{"formula": "In6Ga3Sn", "sg": "R32, rhombohedral", "xc": "r²SCAN", "average atomic basin volume of indium from Bader analysis [Å^3]": 25.9, "average atomic basin volume of gallium from Bader analysis [Å^3]": 21.6, "average atomic basin volume of tin from Bader analysis [Å^3]": 28.9}